Mn₄ZnGaC₂ (P-6m2), (11-20) facet, thickness t = 5.7 Å by DFT-PBEsol → density of states within about 0.2 eV of the Fermi level 0.546 states/eV per atom, spin polarisation near the Fermi level -6.58 %, largest spin moment on one atom 2.379 μB
Co₂HfSi₂ (I4/mmm), indium substituting for silicon, sublattice concentration 1/10 by BLYP → density of states within about 0.4 eV of the Fermi level 0.599 states/eV per atom
RbGaSbH (P3m1), silicon substituting for antimony, sublattice concentration 1/9 by DFT (LDA) (remark: doubtful: it includes the strain energy of another functional's geometry) → substitution energy 1.65 eV
Au₃Al₃Se₅S (Cm) by MACE-MPA-0 (machine-learned potential) → energy of formation -0.56 eV per atom
hexagonal pentaniobium trisilicide by MS-PBEl → density of states within about 0.4 eV of the Fermi level 0.679 states/eV per atom
Mg₂Zn₂Se₃Te (Cm) by r2SCAN+D3(BJ) → hole mass (harmonic mean over directions) 0.388 m_e
LaY₃Co₂In₂ (Cm) by PET-OMat-S (machine-learned potential) → transverse speed of sound in a polycrystal 1.916 km/s, elastic Debye temperature 218.7 K
Hf3ZrIr4Ni4 (Cm) by DFT-HSE06 → calculated band gap 0.00 eV
Sc₅Al₃N₈ (P4mm) by PET-OMat-S (machine-learned potential) → energy of formation -1.60 eV per atom
CaZnGa₃ (I4mm), (100) facet, thickness t = 8.3 Å by DFT (LDA) (remark: doubtful: it includes the strain energy of another functional's geometry) → surface energy 1.07 J/m²
ZrTe (P-6m2), Ca substituting for Zr, 5.56% Ca by DFT-HSE06 → density of states within about 0.4 eV of the Fermi level 0.267 states/eV per atom
Rh2Sb (Pnma), (100) surface, 8.5 Å film by rev-vdW-DF2 → density of states within about 0.4 eV of the Fermi level 0.920 states/eV per atom
Sc₆RuP₂ (P31m) by r2SCAN+D3(BJ)-ATM → density of states within about 0.4 eV of the Fermi level 0.958 states/eV per atom
SrAu₂Cu (R-3m), (10-10) facet, thickness t = 10.2 Å by DFT-HSE06 → work function 3.47 eV
Y₂SiSe (R-3m), (10-10) facet, thickness t = 7.0 Å by PET-OMat-S (machine-learned potential) → surface energy 1.31 J/m²
SnGe₆ (P-1), neutral missing tin atom, Ge-rich limit, 28-atom supercell by DFT-r2SCAN (remark: doubtful: it includes the strain energy of another functional's geometry) → defect formation energy 2.58 eV
Cs2MgSn (Cmcm) by DFT-HSE06 → bulk modulus 12 GPa
CaLa2O4 (Fd-3m), neutral La vacancy, 28-atom cell, from the pure elements by DFT-PBEsol (remark: doubtful) → defect formation energy 11.60 eV
Ta4CoP (I422), neutral Co-on-P antisite, 24-atom cell, from the pure elements by SCAN+rVV10 (remark: doubtful: it includes the strain energy of another functional's geometry) → defect formation energy 2.20 eV
CaBSi (P-6m2) by DFT-PBEsol → energy of formation -0.41 eV per atom
Ba₂NiTe₄O₁₀Cl₂ (P-1), nitrogen substituting for oxygen (site 5 of 5), sublattice concentration 1/20 by r2SCAN+rVV10 → net spin moment of the cell 3 μB, largest spin moment on one atom 1.627 μB
Ni₃Bi₂Se₂ (I2₁3), sulfur substituting for selenium, sublattice concentration 1/8 by SevenNet-l3i5 (machine-learned potential) → substitution energy -0.64 eV
TiCu₂Al (P6₃/mmc), (10-10) facet, thickness t = 3.5 Å by optPBE-vdW (remark: doubtful: it includes the strain energy of another functional's geometry) → surface energy 2.01 J/m²
MgCo₄Ga₃ (R-3m), (11-20) facet, thickness t = 10.1 Å by DFT-HSE06 → work function 4.37 eV